Simulation summary

## O vacancy in amorphous SiO2 stack with TaN(001) electrodes and 4.0 extra O per nm², 5.8 Å from the electrode's outer plane at interface 2, in the amorphous SiO2, at a site bonded to 2 Si, 8.0×10¹³ per cm²
DFT-r2SCAN results
remark: one site in one model; unstable Bader basins
number of Bader electrons that the electrode gains from the defect: 0.01

## La_Al in the Ru(0001)/a-Al2O3/Ru(0001) stack, 4.1 Å from the electrode's outer plane at interface 1, in the amorphous Al2O3, at a site bonded to 5 O, 10.5×10¹³ per cm²
DFT-HSE06 results
remark: one site in one model; the defect moves or rebonds away from this site; run without spin
number of Bader electrons that the electrode gains from the defect: 0.03
length of the La atom's shortest bond, to O: 2.270 Å
Bader charge of the La atom: 2.22 e

## O interstitial in a metal–insulator–metal stack of amorphous HfO2 with Ru(0001) electrodes, 3.0 Å from the electrode's outer plane at interface 1, 10.5×10¹³ per cm²
DFT-r2SCAN results
remark: one site in one model; includes another atom's leaving its site
number of Bader electrons that the electrode gains from the defect: -0.92
Bader charge of the O atom: -1.24 e
length of the O atom's shortest bond, to Hf: 1.920 Å